[transition-state theory on rev-vdW-DF2//r2SCAN+rVV10] 2×1-reconstructed silicon (100) surface with each dimer capped by one OH and one H, every OH at the same end along the row, reaction O-H* + O-SiH(NMe2)2* → (O)2SiH(NMe2)* + HNMe2 (later ligand exchange; following O-H* + SiH(NMe2)3 → O-SiH(NMe2)2* + HNMe2; the grafted Si is bonded to one O of the surface), 1.18 nm² cell (remark: r2SCAN+rVV10 missed its lab check on barriers; may be largely strain): barrier-crossing rate constant at 100 °C expressed as log10(k/s⁻¹) = 1.1, barrier-crossing rate constant at 200 °C expressed as log10(k/s⁻¹) = 3.6, barrier-crossing rate constant at 300 °C expressed as log10(k/s⁻¹) = 5.3, barrier-crossing rate constant at 400 °C expressed as log10(k/s⁻¹) = 6.4
[r2SCAN ΔSCF on r2SCAN+rVV10 geometries] amorphous HfO2 surface at a coverage of 6.7 OH per nm², surface Hf atom (bonded to 5 O, and to O of the adsorbate; 2.9 Å below the adsorbate-free surface's top heavy atom) beside intact adsorbed Ti(OMe)4, coverage 0.84 per nm² (remark: its lab check passed, but had no case like this; one small patch, and a learned potential made the glass; its calibration, in a metal, may not carry over; a bond of the surface opens; less sure for a transition metal in a compound): binding energy Eb of the hafnium 4f7/2 level with respect to the vacuum level of the surface without adsorbates (calibrated to one measured line) = 20.82 eV
[r2SCAN] sulfur at the coincidence interface joining Ru(0001) to bcc Ta(110), substituting on the most open Ru site, one solute atom per 0.76 nm², matched at 6:5 surface cells, rotated by 19.5°, Ta strained by 0.2% and -1.8% (remark: not checked against measurements; an idealized interface, with no sites tried inside the Ta): segregation energy from substitutional solution in bulk ruthenium (negative when the solute is bound) = -1.68 eV
[ωB97M-V//ωB97X-D3(BJ)] the gas-phase ligand exchange SiBr4 + In(CH3)3 → SiBr3CH3 + In(CH3)2Br: Eckart tunnelling correction κ for the highest-energy TS at 100 °C = 1, Eckart tunnelling correction κ for the highest-energy TS at 200 °C = 1, Eckart tunnelling correction κ for the highest-energy TS at 300 °C = 1, Eckart tunnelling correction κ for the highest-energy TS at 400 °C = 1
[DD-RSH-CAM] alpha-molybdenum trioxide (Pnma), argon interstitial (remark: a lower state may be missing; the carriers may be the host's own; a charge may not be stable; the guest may have taken a host atom's site; a further charge may be stable; this method missed its lab check): lowest stable charge state = -1 e
[transition-state theory on RPBE//r2SCAN+rVV10] SiO2(101) (α-cristobalite, 4.9 single silanols/nm²), reaction O-GaEt2* + H2O2 → O-GaEt(OOH)* + C2H6 (co-reactant's ligand exchange; following O-H* + GaEt3 → O-GaEt2* + C2H6; the grafted Ga is bonded to one O and one OH of the surface), 1.63 nm² cell (remark: r2SCAN+rVV10 missed its lab check on barriers): log10 of the rate constant (s⁻¹) for reaction from the adsorbed state at 100 °C = -3.0, log10 of the rate constant (s⁻¹) for reaction from the adsorbed state at 200 °C = 0.2, log10 of the rate constant (s⁻¹) for reaction from the adsorbed state at 300 °C = 2.4, log10 of the rate constant (s⁻¹) for reaction from the adsorbed state at 400 °C = 3.8
[r2SCAN on HSE06 geometries] C (Fd-3m), Na on C's site, charge -1, spin 1, about C2v symmetry, nucleus: C with 3 C at 1.47 to 1.48 Å and 1 Na at 1.87 Å, with the most spin, mean of 2 alike (remark: in a test radical the isotropic part was over 25% off the all-electron value): isotropic ¹³C hyperfine coupling constant = 64.0 MHz, dipolar ¹³C hyperfine coupling constant T (A∥ = a_iso + 2T) = 37.7 MHz
[r2SCAN+rVV10] polar orthorhombic ZrO2 with Sn substituting for 6.25% of the cations, (001) film at -2% biaxial strain, one quasi-random Zr30Sn2O64 cell: volume per cation site = 32.98 Å^3, avg. polar displacement of anions vs. ideal fluorite lattice sites = 0.301 Å, (σxx + σyy)/2 with z along the plane normal, tensile positive = -9.6 GPa
[RPBE//rev-vdW-DF2] H-transfer step from adsorbed Pt(CH2CHCH2)2 to the Pt(111) surface, Pt(CH2CHCH2)2* → Pt(CH2CHCH2)(CH2CHCH)* + H*: activation energy from the adsorbed reactant = 0.95 eV, transition-state energy relative to the gas-phase reactant = -0.26 eV
[LAK on r2SCAN+rVV10 geometries] hexagonal WSe2 (2H, P63/mmc) with 12.5% V occupancy of the W site (2.0×10²¹ V atoms/cm³), bulk layered crystal, periodic array of neutral dopants, at the undoped r2SCAN+rVV10 lattice, no spin-orbit coupling (remark: not checked against measurements): energy change from undoped to doped crystal for the lowest majority-spin sublevel of the conduction band minimum = -0.065 eV, spectral weight of the lowest-energy component of the split conduction band edge Ec for majority-spin electrons = 27 %, ΔE on doping (2nd-lowest sublevel of the split CB edge, majority spin) = 0.058 eV, spectral weight of level 2 (second-lowest in energy) of the split conduction band edge, majority spin = 59 %
[r2SCAN] wurtzite GaN (P63mc), Be on Ga's site next to F on N's site, charge -1, C1 but nearly Cs symmetry, local vibrational mode: the 4th highest of 4, in a phonon gap (remark: its lab check passed, but had no case like this): harmonic vibrational wavenumber = 377 cm⁻¹
[HSE06] extra Na atom at an interstitial site near the amorphous SiO2/amorphous InGaZnO4 interface, 1.7 Å into the amorphous SiO2 from interface 2, bonded to 5 O at charge +1, Fermi level at the VBM of amorphous InGaZnO4, against bcc Na (remark: one site in one model; a hybrid's energy for a metal is a doubtful reference; not checked against measurements): formation energy of the +1 charge state = -4.82 eV
[harmonic transition-state theory on RPBE//rev-vdW-DF2] reaction RuCp2* → Ru(Cp)* + (Cp)* on Ru(10-15) precovered with 11.8 H per nm², 1.69 nm² cell (remark: may be too fast, as any rise to the separated fragments isn't counted): log10(sr) at 300 °C, with sr the reactive sticking coefficient without blocking by the layer = -10.2
[transition-state theory on HSE06-D3(BJ)//r2SCAN+rVV10] hydroxylated α-Al2O3(0001), with 15.3 bridging OH per nm², reaction O-Ti(OiPr)3* + H2O → O-Ti(OH)(OiPr)2* + iPrOH (co-reactant's ligand exchange; following O-H* + Ti(OiPr)4 → O-Ti(OiPr)3* + iPrOH; the grafted Ti is bonded to one O and two OH of the surface), 1.37 nm² cell (remark: r2SCAN+rVV10 missed its lab check on barriers): log10 of the reaction rate per free site (s⁻¹) from the gas phase at 1 Torr and 100 °C = -5.0, log10 of the reaction rate per free site (s⁻¹) from the gas phase at 1 Torr and 200 °C = -3.6, log10 of the reaction rate per free site (s⁻¹) from the gas phase at 1 Torr and 300 °C = -2.7, log10 of the reaction rate per free site (s⁻¹) from the gas phase at 1 Torr and 400 °C = -2.0, log10 of the rate constant (s⁻¹) for reaction from the adsorbed state at 100 °C = -2.9, log10 of the rate constant (s⁻¹) for reaction from the adsorbed state at 200 °C = 0.3
[HSE06 ΔSCF on r2SCAN+rVV10 geometries] OH-terminated m-ZrO2(-111) (4.5 bridging OH nm⁻²), Al atom (bonded to O and 2 C, and to O of the surface) of intact adsorbed AlMe2(OiPr), coverage 0.75 per nm² (remark: its lab check passed, but had no case like this; its calibration, in a metal, may not carry over; a bond of the surface opens): binding energy Eb of the aluminum 2p3/2 level with respect to the vacuum level of the surface without adsorbates (calibrated to one measured line) = 77.80 eV
[RPBE//rev-vdW-DF2] SiH3OCH(CH3)2/C54-TiSi2(131) (Si/Ti-terminated, axis convention a < b < c) (remark: the same calculation in rev-vdW-DF2 missed its lab check; some starts fell apart, so it may be short-lived): surface binding energy of the adsorbate, Eb (negative if bound) = -0.71 eV, reaction energy of formation from gaseous CH4, H2O, SiH4 and H2 = 1.40 eV